DFT results

We ran rVV10 on Sr substituting for Na in Na2H6PtO6 [P-3] (16.7% Sr) and found that its net spin magnetisation per cell is 1 μB and its largest local magnetic moment (spin contribution) is 0.183 μB.
When indium on the magnesium site (In_{Mg}) in ordered BaMg1.5Zn0.5 [R-3m] (1 in 12) is calculated with HSE06 (remark: doubtful: it includes the strain energy of another functional's geometry), the substitution energy E_sub is -0.9 eV.
We ran PBEsol on iron on the aluminum site (Fe_{Al}) (3-fold site) in nickel trialuminide [Pnma] (1 in 24) and found that its density of states within about 0.4 eV of the Fermi energy is 0.368 states/eV per atom, its electron spin polarization in an energy window around E_F is -9.81 %, its net spin magnetisation per cell is 1.589 μB and its largest local magnetic moment (spin contribution) is 1.696 μB.
We ran r2SCAN on a neutral germanium vacancy (V_{Ge}) in W2Mo2GeSi7 [P4mm] (48-atom cell) and found that its density of states within about 0.4 eV of the Fermi energy is 0.240 states/eV per atom.
We ran AM05 on tungsten on the ruthenium site (W_{Ru}) in modified-fluorite ruthenia (1 in 8) (remark: doubtful: it includes the strain energy of another functional's geometry) and found that its substitution energy E_sub is -2.2 eV.
When the HfCo2Al5 (100) surface [I4/mmm] (7.9 Å film) is calculated with HSE06 (remark: doubtful: it includes the strain energy of another functional's geometry), the surface energy σ is 2.3 J/m^2.
When neutral antisite arsenic on the phosphorus sublattice (As_{P}) (site 2 of 3) in InGa6P3As4 [R3m] (42-atom cell) is calculated with r2SCAN, the average outward breathing displacement of the defect's nearest neighbours is 0.061 angstrom and the maximum change in position of a host atom is 0.068 angstrom.
We ran PBEsol on Mg2Hf2Ti [I4/mmm] and found that its density of states within about 0.4 eV of the Fermi energy is 0.747 states/eV per atom.
When a (10-10) film of Sr2Cu3Al6 (about 13 Å thick (on the ordered crystal's own axes)) is calculated with PBEsol, the WF is 3.1 eV.
We ran PET-OMat-S (machine-learned potential) on the RbNa2Bi (100) surface [Pmmn] (10.9 Å film) and found that its surface energy σ is 0.3 J/m^2.
When a sheet of RhTeBr [C2/m] (2 layers) is calculated with LDA, the ionization potential is 5.4 eV.
Measurements on TiSi2 (Fddd) find a work function of 3.95 eV. When the C54 titanium disilicide (110) surface [Fddd] (8.2 Å film) is calculated with r2SCAN+D3(BJ), the WF is 4.0 eV.
When arsenic on the silicon site (As_{Si}) in τ4-FeAl3Si2 [Pbcn] (1 in 8) is calculated with HSE06, the density of states within about 0.4 eV of the Fermi energy is 0.179 states/eV per atom.
We ran PBEsol on Sc3Ru3Ge2Si [P-62m] and found that its density of states within about 0.2 eV of the Fermi energy is 0.302 states/eV per atom, its Voigt–Reuss–Hill shear modulus is 97.18 GPa, its Young's modulus (Voigt–Reuss–Hill average) is 243.7 GPa, its C11 is 306.7 GPa, its C12 is 111.4 GPa and its C13 is 113.0 GPa.
We ran r2SCAN on a neutral gallium vacancy (V_{Ga}) (next to 2 As and 2 P) in In2Ga3PAs4 [Cm] (30-atom cell) and found that its average outward breathing displacement of the defect's nearest neighbours is -0.178 angstrom and its maximum change in position of a host atom is 0.290 angstrom.
When the (11-20) surface of CaSn2Te3 [P-3m1] (4.5 Å film) is calculated with HSE06, the ionization potential is 5.3 eV.